orthorhombic MnZrAs (No. 62) by DFT (PBE) → unit-cell edge length a 6.633 Å, lattice parameter b 3.749 Å, c 7.757 Å
hexagonal SbVSe4 (No. 194), -1.2% isotropic strain within the (0001) plane by PBE+D3(BJ) → unit-cell edge length a 3.492 Å, c 24.81 Å, calculated density 6.194 g/cm^3, mean nearest-neighbour distance 2.648 Å, shortest bond length from V to its first coordination sphere 2.511 Å, longest V bond length in the first coordination shell 2.511 Å
monoclinic HfTi2O5 (No. 8) by DFT (PBEsol) → unit-cell edge length a 9.808 Å, lattice parameter b 3.953 Å, c 9.554 Å, calculated density 6.356 g/cm^3, mean nearest-neighbour distance 1.969 Å, β (conventional cell) 92.14 °
rhombohedral Ag3PtGd3 (No. 148) by PBE+U → unit-cell edge length a 13.91 Å, c 5.953 Å
orthorhombic SnMgO2 (No. 74) by DFT (PBE) → unit-cell edge length a 5.555 Å, lattice parameter b 5.594 Å, c 9.296 Å, calculated density 4.024 g/cm^3, mean nearest-neighbour distance 2.065 Å
BaSrZr2O6 (P4/mmm), +0.8% uniaxial strain along [001] by DFT (r2SCAN) → unit-cell edge length a 5.901 Å, c 4.210 Å, calculated density 5.701 g/cm^3, mean nearest-neighbour distance 2.263 Å, shortest bond length from Zr to its first coordination sphere 2.086 Å, longest Zr bond length in the first coordination shell 2.105 Å
monoclinic ordered PbS0.5Se0.5 (No. 12) by DFT (PBE) → unit-cell edge length a 28.31 Å, lattice parameter b 4.316 Å, c 7.476 Å, calculated density 7.673 g/cm^3, mean nearest-neighbour distance 3.028 Å, β (conventional cell) 95.06 °
trigonal VTaC (No. 156) by DFT (PBE) → unit-cell edge length a 3.028 Å, c 4.744 Å, calculated density 10.75 g/cm^3, mean nearest-neighbour distance 2.100 Å
monoclinic ordered TiSi0.75Ge0.25 (No. 10) by DFT (PBEsol) → unit-cell edge length a 4.288 Å, lattice parameter b 3.617 Å, c 7.541 Å, calculated density 4.957 g/cm^3, mean nearest-neighbour distance 2.600 Å, β (conventional cell) 93.86 °
trigonal ordered Ga0.5Al0.5N (No. 156), uniaxial [0001] strain of -0.75% by DFT (PBE) → unit-cell edge length a 3.177 Å, c 20.41 Å, calculated density 4.645 g/cm^3, mean nearest-neighbour distance 1.919 Å, shortest bond length from Ga to its first coordination sphere 1.945 Å, longest Ga bond length in the first coordination shell 1.979 Å
tetragonal Na2K2OI2 (No. 139) by DFT (r2SCAN) → unit-cell edge length a 5.268 Å, c 15.59 Å, calculated density 3.026 g/cm^3, mean nearest-neighbour distance 2.597 Å, shortest bond length from Na to its first coordination sphere 2.220 Å, longest Na bond length in the first coordination shell 2.220 Å
BaNi2PAs (P4mm) by DFT (PBE) → unit-cell edge length a 3.966 Å, c 6.190 Å, calculated density 6.152 g/cm^3, mean nearest-neighbour distance 2.521 Å, shortest bond length from Ba to its first coordination sphere 3.331 Å, longest Ba bond length in the first coordination shell 3.966 Å